Compound, Space group, System, Functional, Remark, Result, lab value
Cd6S2Se3Te, P31m, -, MACE-MPA-0 (machine-learned potential), -, volume 29.8 Å³/atom, -
AgCoO2, R-3m, -, GGA-PBEsol, without LO-TO splitting, top optical phonon 625 cm-1, -
MnCu6Fe2F18, P321, -, r²SCAN, -, largest spin moment on one atom 4.570 μB, -
MgCd2S3, P6_3mc, -1% isotropic strain within the (10-10) plane, GGA-PBE, -, "energy relative to the unstrained cell 1.421 meV/atom; mean in-plane stress, positive in tension -0.785 GPa", -
ReMoO5, Cc, -, GGA-PBE, -, density of states within about 0.4 eV of the Fermi level 0.367 states/eV per atom, -
BaPtSi3, I4mm, "-1.5% strain along [001], no Poisson relaxation", PET-MAD-S 1.6 (machine-learned potential), -, lowest optical phonon at the zone centre (negative if imaginary) 117.7 cm⁻¹, -
NbSi3C4, P3m1, -, GFN1-xTB (tight binding), without LO-TO splitting, top optical phonon 798 cm-1, -
ordered Ga0.5Al0.5Sb, P3m1, "(11-20) in-plane biaxial strain of -4.5%, no out-of-plane cell relaxation", HSE06@PBE, -, calculated smallest direct gap 0.631 eV, -
Eu4PdZn12, Im-3m, -, PBE+U, -, lattice constant a 8.943 Å, -
ordered Sc2Se0.5Te2.5, Cm, P = 4 GPa, vdW-DF-cx, doubtful: the gap is so narrow that the bands may be crossed or inverted, calculated smallest direct gap 0.130 eV, -
Li6BiAs, P4/mmm, -, r²SCAN, -, energy of formation -0.68 eV/atom, -
AgCl, Fm-3m, using the AgBr cell parameters, GW (G0W0@PBE), -, calculated band gap 2.38 eV, "unstrained AgCl (face-centred cubic, Fm-3m): band gap 3.3 eV"